{"formula": "Ca₅MgTe₅S", "sg": "Cm, No. 8", "case": "+0.75% biaxial strain in the (100) plane", "xc": "PBEsol", "remark": "doubtful", "electron effective mass [mₑ]": 0.37}
{"formula": "Cd₂HgS₃", "sg": "I4/mmm, No. 139", "xc": "PBEsol", "average volume per atom [Å^3/atom]": 20}
{"formula": "BaMgAu2Zn", "sg": "F222", "case": "I-4m2 order", "xc": "optB88-vdW", "density of states within about 0.4 eV of the Fermi energy [states/eV per atom]": 0.446}
{"formula": "FeNiAs", "sg": "P-62m, No. 189", "case": "spins parallel", "xc": "r²SCAN", "total magnetic moment per atom [μ_B/atom]": 0.9}
{"formula": "WRu₃CoSi₅", "sg": "P4mm, No. 99", "xc": "HSE06", "density of states within about 0.2 eV of the Fermi energy [states/eV per atom]": 0.379}
{"formula": "MgVO₃", "sg": "Cmcm, No. 63", "xc": "PBEsol+DMFT", "theoretical E_gap [eV]": 1.2}
{"formula": "Sc₆N", "sg": "P-31m, No. 162", "case": "on the lattice of Sc6O", "xc": "MS2", "density of states within about 0.2 eV of the Fermi energy [states/eV per atom]": 1.567}
{"formula": "Sb₄SiSe₈", "sg": "F-43m, No. 216", "xc": "PBEsol", "electron effective mass [mₑ]": 0.20}